First-principles data

| Formula | System | Method | Vertical rise Δz of Ru at 153.13 fs [Å] | Vertical rise Δz of Ru at 203.77 fs [Å] |
|---|---|---|---|---|
| RuAl(110) surface without adsorbates | recoil ejection of Ru from the surface, kick along the outward normal to the Ru atom, which has 4 Ru-Ru and 6 Ru-Al bonds to the surface and is outermost, 1.00 nm² cell at 0 K, one trajectory after a recoil of 7.863 eV | r2SCAN molecular dynamics | 3.54 | 4.03 |